crystal & space group & system & functional & remark & result \\
\hline
α-cristobalite SiO$_{2}$ (101) with silanol number α$_{OH}$ = 4.9 nm⁻² (single silanols) & - & C atom (in C9H17HfN2O3; bonded to H, 2 C and Hf; one of 5 alike) of the adsorbed product of the step O-Hf(C5H5)(NMe2)2* + O3 → O-Hf(C5H5)(NMe2)(NMeCH2-OOOH)* (earlier: HfCp(NMe2)3 binds at O-H and loses NMe2 as HNMe2), adsorption density 0.61 nm⁻² & HSE06 ΔSCF on r²SCAN+rVV10 geometries & not checked against measurements; the product may have lower forms & core-level C 1s binding-energy shift (relative to C bonded to H, 2 C and Hf in gaseous HfCp(NMe2)3) 0.36 eV \\
non-polar orthorhombic (Pbcn) HfO2 with Bi on 12.5% of the cation sites and compensating vacancies on 3.12% of the O sites & - & stress-free, one quasi-random Hf28Bi4O62 cell & HSE06 on r²SCAN+rVV10 geometries & not checked against measurements & calculated band gap (counting any defect levels) 3.95 eV \\
solution-phase equilibrium SO$_{4}$²⁻ + [Pd(H$_{2}$O)$_{4}$]²⁺ ⇌ [Pd(SO$_{4}$)(H$_{2}$O)$_{3}$]⁰ + H$_{2}$O (solvent: water) & - & ligand, in any protonation state: sulfate & PBE0-D3(BJ)/SMD//B3LYP-D4 with no outer waters & the same calculation in ωB97M-V/SMD missed its lab check; the method's mean absolute error on like measurements is 8.8 log units & log10 of the binding constant at 25 °C 17.0 \\
low-density amorphous InGaZnO$_{4}$ (5.24 g/cm³) & - & O atom (bonded to 3 In and 1 Ga; 2.54 Å from the defect) at an O vacancy (charge 0; the missing O was bonded to 1 In, 1 Ga and 1 Zn; nearest metals Ga at 1.5 Å, Zn at 1.7 Å, In at 2.3 Å, Zn at 3.0 Å and Zn at 3.2 Å) & r2SCAN & such values missed their lab check; a learned potential made the glass; the structure isn't a minimum in HSE06 & quadrupole coupling C_Q of ¹⁷O -3.76 MHz; field-gradient asymmetry η 0.70 \\
bare monoclinic HfO2(-111) & - & one impact of a neutral 5 eV H atom, incident along the normal, aimed at a point 0.1 Å from the highest Hf atom, on a line that passes 1.69 Å from O at the top and 0.10 Å from Hf 0.9 Å below the top, slab at 0 K & r²SCAN molecular dynamics & not checked against measurements; the error in the total energy is over a tenth of the energy lost; one trajectory, not a mean & kinetic energy of the reflected H 4.79 eV; share of its energy that the reflected H keeps 95.9 % \\
an isolated pair of neutral Mn and Kr atoms & - & lowest electronic state found, the interaction energy over the bare nuclei's repulsion & scalar-relativistic r²SCAN & not checked against measurements & screening function (0.6 Å apart) 0.0391; screening function (0.7 Å apart) 0.0272; screening function (0.8 Å apart) 0.0189; screening function (0.9 Å apart) 0.0130; screening function (1 Å apart) 0.00917; screening function (1.1 Å apart) 0.00656 \\
rutile-type TiO$_{2}$ & - & (101)-oriented film, 50% of the strain needed to match SnO$_{2}$, P1 symmetry & PBEsol & not checked against measurements & lowest zone-center optical phonon (24-atom cell, no LO-TO splitting) 24 cm-1; highest zone-center optical phonon (24-atom cell, no LO-TO splitting) 772 cm-1 \\
MoCp(CO)2(NO) adsorbed on Mo(110) precovered with 11.4 H per nm² & - & 1.75 nm² cell & r²SCAN+rVV10//rev-vdW-DF2 & the same calculation in rev-vdW-DF2 missed its lab check on clean surfaces; an adsorbed state may be short-lived; it may split as it lands & change in adsorption energy from the clean surface (positive if weaker) 0.77 eV \\
zincblende InP & - & O$_\text{P}$ defect & DD-RSH-CAM & not converged with the cell's size; this method missed its lab check & transition level above valence band (+1/0) 0.97 eV; transition level below conduction band (+1/0) 0.49 eV; transition level above valence band (0/-1) 1.30 eV; transition level below conduction band (0/-1) 0.15 eV \\
CoCl$_{2}$ (bulk) & R-3m & etch reaction CoCl2(s) + 2 CH3CN(g) → CoCl2(CH3CN)2(g) & HSE06-D3(BJ)//r²SCAN+rVV10 & only r2SCAN+rVV10 has a lab check's verdict & overall reaction energy per atom removed 0.60 eV \\
an isolated pair of neutral Sc and Pb atoms & - & lowest electronic state found, relative to the separate atoms & scalar-relativistic Hartree-Fock & not checked against measurements & interaction energy (0.3 Å apart) 9741.4 eV; interaction energy (0.35 Å apart) 6546.5 eV; interaction energy (0.4 Å apart) 4505.1 eV; interaction energy (0.45 Å apart) 3191.3 eV; interaction energy (0.5 Å apart) 2331.3 eV; interaction energy (0.6 Å apart) 1320.7 eV \\
gaseous GeH3(NMe2) & - & name: (dimethylamino)germane & ωB97M-V without VV10//ωB97X-D3(BJ) & - & dipole moment 0.49 D \\
free pair of neutral lithium and antimony atoms & - & lowest-energy electronic solution found, head-on encounter, energy as E$_{CM}$ & scalar-relativistic LDA & not checked against measurements & distance of closest approach (at 1 eV) 1.773 Å; distance of closest approach (at 3 eV) 1.616 Å; distance of closest approach (at 10 eV) 1.302 Å; distance of closest approach (at 30 eV) 1.023 Å; distance of closest approach (at 100 eV) 0.756 Å; distance of closest approach (at 300 eV) 0.532 Å \\
Zn and Si co-doped wurtzite AlN (8.33% and 8.33% of cation sites, respectively) & - & film orientation (0001), 0% biaxial strain, Al$_{40}$Zn$_{4}$Si$_{4}$N$_{48}$ simulation cell, one quasi-random structure & r²SCAN+rVV10 & - & mean Born effective charge of Al (perpendicular to c) 2.56 e; mean Born effective charge of Al (along c) 2.70 e; mean Born effective charge of Zn (perpendicular to c) 1.74 e; mean Born effective charge of Zn (along c) 1.89 e; mean Born effective charge of Si (perpendicular to c) 3.08 e; mean Born effective charge of Si (along c) 3.33 e \\
gas-phase reaction Al(NEtMe)3 + H2O → Al(NEtMe)2(OH) + HNEtMe & - & - & transition-state theory on ωB97M-V//PBE0-D3(BJ) & not checked against measurements; the saddle lies below the separated products; the reactants first form a complex; the barrier from the reactants' complex may be much higher; at the collision or kT/h limit & log10 of the rate per molecule in s⁻¹ under 100 Pa of the co-reactant (200 °C) 7.0 \\
single F adatom on a WSe$_{2}$ monolayer & - & - & HSE06//r²SCAN+rVV10 & the same calculation in r2SCAN+rVV10 missed its lab check on barriers & hopping diffusion barrier in the easiest direction 0.397 eV \\